Calculated properties

[DFT-PBE] K, (110) slab, about 11 Å thick, with Pb for the outermost K: work function = 4.28 eV
[optB86b-vdW] ordered W0.5Mo0.5S1.5Se0.5 in Pm, isolated sheet, 1 layer (remark: doubtful): electron affinity = 4.33 eV
[r2SCAN+rVV10] HfZrCl8 in P2 (remark: doubtful: it includes the strain energy of another functional's geometry): energy of formation = -2.16 eV/atom
[PET-OMat-S (machine-learned potential)] NTiZr(100) in Pmn21, 6.4 Å film: surface energy = 2.07 J/m2
[DFT-PBE] ordered KNaSi0.25Ge0.75As2 in C2: density = 3.139 g/cm³, mean distance to the nearest neighbour = 2.774 Å, lattice constant a = 9.428 Å, lattice constant b = 12.93 Å, lattice constant c = 9.497 Å, β of the conventional cell = 91.64 °
[DFT-PBEsol] CoNiSi2Ti(100) in I-4m2, 5.4 Å film: mean distance to the nearest neighbour = 2.291 Å, distance between the film's outermost nuclei = 3.979 Å, shortest distance between two atoms = 2.177 Å
[DFT-PBEsol] BaNiO6SrW in F-43m: density = 7.504 g/cm³, mean distance to the nearest neighbour = 2.113 Å, lattice constant a = 7.930 Å, mean distance from Ba to its 12 nearest neighbours = 2.804 Å, mean distance from Sr to its 12 nearest neighbours = 2.804 Å
[PET-OMAD-S (machine-learned potential)] ordered Si1.5Ge0.5C in Imm2: volume = 13.1 Å³/atom